LAK on r2SCAN geometries predicts that an O atom (bonded to 2 In and 1 Ga; 2.91 Å from the defect) at interstitial H (charge -1; as a hydroxyl; nearest metals Ga at 2.5 Å, Ga at 2.6 Å, In at 2.7 Å, In at 3.2 Å and Ga at 3.2 Å) in non-crystalline In-Ga oxide of metal composition In:Ga = 1:2 (remark: such values missed their lab check; a learned potential made the glass; metals trap two of the electrons, and in HSE06 such forms are almost never as stable as charge +1) has an oxygen-17 quadrupolar coupling C_Q of 5.48 MHz. HSE06 on r2SCAN geometries gives an O atom (bonded to 4 Zn; 2.66 Å from the defect) at interstitial H (charge -1; as H on metal; nearest metals Zn at 1.7 Å, Ga at 1.7 Å, Zn at 2.5 Å, Zn at 2.9 Å and Zn at 3.1 Å) in amorphous indium gallium zinc oxide with an atomic ratio of In:Ga:Zn = 1:3:6 (remark: such values missed their lab check; a learned potential made the glass; usually not the lowest form at this charge; the sign means little, as η is near 1) an oxygen-17 quadrupolar coupling C_Q of 2.86 MHz. r2SCAN with semicore states predicts that an O atom (bonded to 1 In, 1 Ga and 1 Zn at 1.85 to 2.13 Å) in amorphous indium gallium zinc oxide with an atomic ratio of In:Ga:Zn = 2:1:3 (pristine, quenched model 7) (remark: such values missed their lab check; a learned potential made the glass) has an oxygen-17 quadrupolar coupling C_Q of 5.34 MHz. DFT-r2SCAN predicts that an O atom (bonded to 1 In and 3 Zn; 3.41 Å from the defect) at interstitial H (charge -1; as H on metal; nearest metals Zn at 1.6 Å, Zn at 1.7 Å, In at 2.8 Å, Zn at 2.8 Å and Zn at 3.3 Å) in non-crystalline In-Zn oxide of metal composition In:Zn = 1:2 (remark: such values missed their lab check; a learned potential made the glass; usually not the lowest form at this charge) has an oxygen-17 quadrupolar coupling C_Q of 1.00 MHz and an electric field gradient asymmetry parameter of 0.78. HSE06 on r2SCAN geometries predicts that an O atom (bonded to 1 In and 2 Ga; 3.69 Å from the defect) at interstitial H (charge -1; as a hydroxyl; nearest metals Ga at 2.3 Å, Ga at 2.8 Å, Ga at 2.8 Å, Ga at 2.8 Å and Ga at 3.2 Å) in non-crystalline In-Ga oxide of metal composition In:Ga = 1:5 (remark: such values missed their lab check; a learned potential made the glass; the structure isn't a minimum in HSE06; metals trap two of the electrons, and in HSE06 such forms are almost never as stable as charge +1) has an oxygen-17 quadrupolar coupling C_Q of 4.96 MHz. HSE06 on r2SCAN geometries gives an O atom (bonded to 2 In and 1 Ga; 3.90 Å from the defect) at an O vacancy holding one H (charge +1; as H on metal; the missing O was bonded to 1 Ga and 2 Zn; nearest metals Ga at 1.9 Å, Zn at 1.9 Å, Zn at 2.5 Å, Ga at 3.3 Å and Zn at 3.4 Å) in amorphous indium gallium zinc oxide with an atomic ratio of In:Ga:Zn = 1:1:2 (remark: such values missed their lab check; a learned potential made the glass) an oxygen-17 quadrupolar coupling C_Q of 5.39 MHz. DFT-r2SCAN gives an O atom (bonded to 2 In and 1 Zn; 3.29 Å from the defect) at interstitial H (charge -1; as H on metal; nearest metals In at 1.8 Å, In at 2.7 Å, Zn at 2.9 Å, In at 2.9 Å and Zn at 3.5 Å) in amorphous In-Zn oxide (In:Zn = 1:1) (remark: such values missed their lab check; a learned potential made the glass; the structure isn't a minimum in HSE06; usually not the lowest form at this charge) an oxygen-17 quadrupolar coupling C_Q of 5.39 MHz and an electric field gradient asymmetry parameter of 0.16. DFT-r2SCAN gives an O atom (bonded to 4 In; 2.87 Å from the defect) at an O vacancy holding two H (charge +2; as one H on metal and a hydroxyl; the missing O was bonded to 1 In and 2 Zn; nearest metals Zn at 1.7 Å, In at 2.1 Å, Zn at 2.5 Å, In at 3.4 Å and In at 3.5 Å) in non-crystalline In-Zn oxide of metal composition In:Zn = 2:1 (remark: such values missed their lab check; a learned potential made the glass) an oxygen-17 quadrupolar coupling C_Q of 1.63 MHz and an electric field gradient asymmetry parameter of 0.14. HSE06 on r2SCAN geometries gives an O atom (bonded to 1 In, 2 Ga and 1 Zn; 3.58 Å from the defect) at interstitial H (charge +1; as a hydroxyl; nearest metals Ga at 2.5 Å, Ga at 2.5 Å, Ga at 3.3 Å, Zn at 3.4 Å and Ga at 3.5 Å) in amorphous indium gallium zinc oxide with an atomic ratio of In:Ga:Zn = 1:3:2 (remark: such values missed their lab check; a learned potential made the glass) an oxygen-17 quadrupolar coupling C_Q of 3.08 MHz. LAK on r2SCAN geometries predicts that an O atom (bonded to 3 In and 1 Ga; 2.76 Å from the defect) at an O vacancy (charge 0; the missing O was bonded to 3 In; nearest metals In at 1.6 Å, In at 1.9 Å, In at 2.3 Å, In at 3.3 Å and In at 3.5 Å) in non-crystalline In-Ga oxide of metal composition In:Ga = 2:1 (remark: such values missed their lab check; a learned potential made the glass) has an oxygen-17 quadrupolar coupling C_Q of -2.17 MHz. DFT-r2SCAN gives an O atom (bonded to 2 Ga and 1 Zn; 3.55 Å from the defect) at interstitial H (charge -1; as a hydroxyl; nearest metals Zn at 2.3 Å, Ga at 2.4 Å, Ga at 2.5 Å, Ga at 2.7 Å and Ga at 2.8 Å) in non-crystalline Ga-Zn oxide of metal composition Ga:Zn = 2:1 (remark: such values missed their lab check; a learned potential made the glass; metals trap two of the electrons; includes a lasting rearrangement of the glass) an oxygen-17 quadrupolar coupling C_Q of 3.77 MHz and an electric field gradient asymmetry parameter of 0.29. HSE06 on r2SCAN geometries gives an O atom (neighbours In at 2.05 Å (which has 4 O), In at 2.14 Å (4 O), In at 2.24 Å (6 O), In at 2.51 Å (6 O); 1.92 Å from the defect) at an O vacancy with one H 3.8 Å away (charge -1; as H on metal; the missing O was bonded to 3 In; the metals nearest to the vacant site are In at 1.8 Å, In at 1.9 Å, In at 2.2 Å, In at 3.5 Å and In at 3.5 Å) in am-In2O3 (remark: such values missed their lab check; a learned potential made the glass; it may ionize in a larger cell; metals trap two of the electrons, and in HSE06 such forms are almost never as stable as charge +1) an oxygen-17 quadrupolar coupling C_Q of 4.01 MHz and an electric field gradient asymmetry parameter of 0.39. DFT-r2SCAN gives an O atom (bonded to 1 In, 2 Ga and 1 Zn; 2.93 Å from the defect) at an O vacancy holding two H (charge +2; as one H on metal and a hydroxyl; the missing O was bonded to 1 In, 1 Ga and 1 Zn; nearest metals Ga at 1.7 Å, In at 2.3 Å, Zn at 2.4 Å, In at 3.3 Å and Zn at 3.4 Å) in amorphous indium gallium zinc oxide with an atomic ratio of In:Ga:Zn = 2:1:2 (remark: such values missed their lab check; a learned potential made the glass) an oxygen-17 quadrupolar coupling C_Q of 1.41 MHz and an electric field gradient asymmetry parameter of 0.52. LAK on r2SCAN geometries predicts that an O atom (bonded to 2 In and 1 Zn at 1.93 to 2.09 Å) in amorphous InGaZnO4 cooled from the melt at 3 K/ps (pristine, quenched model 6) (remark: such values missed their lab check; a learned potential made the glass) has an oxygen-17 quadrupolar coupling C_Q of 3.50 MHz. LAK on r2SCAN geometries gives an O atom (bonded to 1 Ga and 2 Zn; 3.07 Å from the defect) at interstitial H (charge -1; as H on metal; nearest metals Ga at 1.6 Å, Zn at 2.9 Å, Zn at 3.1 Å, Ga at 3.2 Å and Zn at 3.4 Å) in non-crystalline Ga-Zn oxide of metal composition Ga:Zn = 1:2 (remark: such values missed their lab check; a learned potential made the glass; usually not the lowest form at this charge) an oxygen-17 quadrupolar coupling C_Q of 3.99 MHz. DFT-r2SCAN gives an O atom (bonded to 1 In, 1 Ga and 2 Zn; 3.49 Å from the defect) at an O vacancy (charge 0; the missing O was bonded to 2 Ga; nearest metals Ga at 1.7 Å, Ga at 1.7 Å, Zn at 2.7 Å, Ga at 2.9 Å and Zn at 3.1 Å) in amorphous indium gallium zinc oxide with an atomic ratio of In:Ga:Zn = 1:4:1 (remark: such values missed their lab check; a learned potential made the glass) an oxygen-17 quadrupolar coupling C_Q of -2.07 MHz and an electric field gradient asymmetry parameter of 0.72. HSE06 on r2SCAN geometries gives an O atom (bonded to 3 Ga; 2.78 Å from the defect) at an O vacancy (charge 0; the missing O was bonded to 3 Ga; nearest metals Ga at 1.5 Å, Ga at 1.8 Å, Ga at 2.4 Å, Zn at 3.2 Å and Ga at 3.5 Å) in non-crystalline Ga-Zn oxide of metal composition Ga:Zn = 5:1 (remark: such values missed their lab check; a learned potential made the glass) an oxygen-17 quadrupolar coupling C_Q of 6.18 MHz. r2SCAN with semicore states predicts that an O atom (bonded to 4 Zn at 1.89 to 2.04 Å) in non-crystalline In-Zn oxide of metal composition In:Zn = 1:3 (pristine, quenched model 7) (remark: such values missed their lab check; a learned potential made the glass) has an oxygen-17 quadrupolar coupling C_Q of 3.71 MHz. LAK on r2SCAN geometries gives an O atom (neighbours Ga at 1.86 Å (which has 5 O), Ga at 1.88 Å (4 O), Zn at 2.03 Å (5 O); 3.64 Å from the defect) at interstitial H (charge -1; as H on metal; nearest metals Zn at 1.6 Å, Zn at 1.8 Å, Ga at 3.1 Å, Ga at 3.2 Å and Zn at 3.3 Å) in amorphous Ga-Zn oxide (Ga:Zn = 1:1) (remark: such values missed their lab check; a learned potential made the glass; usually not the lowest form at this charge) an oxygen-17 quadrupolar coupling C_Q of 4.68 MHz and an electric field gradient asymmetry parameter of 0.53. LAK on r2SCAN geometries predicts that an O atom (bonded to 2 In and 1 Ga; 3.45 Å from the defect) at interstitial H (charge -1; as a hydroxyl; nearest metals Ga at 2.4 Å, In at 2.4 Å, In at 2.5 Å, In at 2.7 Å and In at 3.5 Å) in amorphous In-Ga oxide (In:Ga = 3:1) (remark: such values missed their lab check; a learned potential made the glass; metals trap two of the electrons, and in HSE06 such forms are almost never as stable as charge +1; includes a lasting rearrangement of the glass) has an oxygen-17 quadrupolar coupling C_Q of 4.93 MHz. HSE06 on r2SCAN geometries predicts that an O atom (bonded to 3 In; 2.48 Å from the defect) at an O vacancy (charge +2; the missing O was bonded to 3 In and 1 Zn; nearest metals In at 2.5 Å, In at 2.6 Å, Zn at 2.7 Å, In at 2.9 Å and In at 3.4 Å) in amorphous indium gallium zinc oxide with an atomic ratio of In:Ga:Zn = 3:1:1 (remark: such values missed their lab check; a learned potential made the glass) has an oxygen-17 quadrupolar coupling C_Q of 4.86 MHz. HSE06 on r2SCAN geometries gives an O atom (bonded to 1 Ga and 3 Zn; 3.93 Å from the defect) at interstitial H (charge +1; as a hydroxyl; nearest metals Zn at 2.3 Å, Zn at 2.5 Å, Zn at 2.5 Å, Zn at 2.6 Å and Zn at 2.7 Å) in non-crystalline Ga-Zn oxide of metal composition Ga:Zn = 1:5 (remark: such values missed their lab check; a learned potential made the glass) an oxygen-17 quadrupolar coupling C_Q of 3.45 MHz. r2SCAN with semicore states gives an O atom (bonded to 2 In, 1 Ga and 1 Zn at 1.98 to 2.25 Å) in amorphous indium gallium zinc oxide with an atomic ratio of In:Ga:Zn = 4:1:1 (pristine, quenched model 5) (remark: such values missed their lab check; a learned potential made the glass; the sign means little, as η is near 1) an oxygen-17 quadrupolar coupling C_Q of -2.45 MHz. r2SCAN with semicore states gives an O atom (bonded to 3 In and 2 Zn at 2.09 to 2.61 Å) in non-crystalline In-Zn oxide of metal composition In:Zn = 5:1 (pristine, quenched model 3) (remark: such values missed their lab check; a learned potential made the glass) an oxygen-17 quadrupolar coupling C_Q of 2.05 MHz. HSE06 on r2SCAN geometries gives an O atom (bonded to 4 In; 3.53 Å from the defect) at an O vacancy (charge 0; the missing O was bonded to 2 In and 1 Ga; nearest metals In at 1.7 Å, In at 1.9 Å, Ga at 2.6 Å, Ga at 3.1 Å and Ga at 3.4 Å) in amorphous indium gallium zinc oxide with an atomic ratio of In:Ga:Zn = 3:2:1 (remark: such values missed their lab check; a learned potential made the glass) an oxygen-17 quadrupolar coupling C_Q of 2.08 MHz. r2SCAN with semicore states gives an O atom (bonded to 2 In and 1 Zn at 1.90 to 2.17 Å) in amorphous In-Ga-Zn oxide (In:Ga:Zn = 5:1:6) (defect-free, quenched sample 5) (remark: such values missed their lab check; a learned potential made the glass) an oxygen-17 quadrupolar coupling C_Q of 5.79 MHz. LAK on r2SCAN geometries predicts that an O atom (bonded to 2 In and 2 Zn; 2.92 Å from the defect) at an O vacancy holding one H (charge +1; as H on metal; the missing O was bonded to 4 In; nearest metals In at 2.0 Å, In at 2.0 Å, In at 2.3 Å, In at 3.6 Å and In at 3.6 Å) in amorphous indium gallium zinc oxide with an atomic ratio of In:Ga:Zn = 5:1:3 (remark: such values missed their lab check; a learned potential made the glass) has an oxygen-17 quadrupolar coupling C_Q of 2.49 MHz. HSE06 on r2SCAN geometries predicts that an O atom (neighbours Ga at 1.98 Å (which has 4 O), In at 2.16 Å (6 O), In at 2.33 Å (5 O), In at 2.56 Å (6 O); 2.78 Å from the defect) at interstitial H (charge -1; as H on metal; nearest metals Ga at 1.7 Å, In at 2.2 Å, Ga at 2.8 Å, Zn at 2.9 Å and In at 3.0 Å) in amorphous indium gallium zinc oxide with an atomic ratio of In:Ga:Zn = 2:3:1 (remark: such values missed their lab check; a learned potential made the glass; usually not the lowest form at this charge; includes a lasting rearrangement of the glass) has an oxygen-17 quadrupolar coupling C_Q of 3.13 MHz and an electric field gradient asymmetry parameter of 0.59. DFT-r2SCAN gives an O atom (bonded to 1 In and 2 Ga; 3.01 Å from the defect) at an O vacancy (charge 0; the missing O was bonded to 2 Ga and 1 Zn; nearest metals Ga at 1.5 Å, Ga at 1.7 Å, Zn at 2.1 Å, Ga at 3.2 Å and In at 3.5 Å) in amorphous indium gallium zinc oxide with an atomic ratio of In:Ga:Zn = 10:1:1 (remark: such values missed their lab check; a learned potential made the glass; it may ionize in a larger cell) an oxygen-17 quadrupolar coupling C_Q of 6.85 MHz and an electric field gradient asymmetry parameter of 0.22. LAK on r2SCAN geometries gives an O atom (bonded to 1 In and 2 Ga; 3.58 Å from the defect) at an O vacancy holding one H (charge +1; as H on metal; the missing O was bonded to 1 In and 2 Zn; nearest metals Zn at 1.9 Å, Zn at 2.0 Å, In at 2.1 Å, In at 3.3 Å and Ga at 3.4 Å) in amorphous indium gallium zinc oxide with an atomic ratio of In:Ga:Zn = 3:1:2 (remark: such values missed their lab check; a learned potential made the glass) an oxygen-17 quadrupolar coupling C_Q of 4.06 MHz.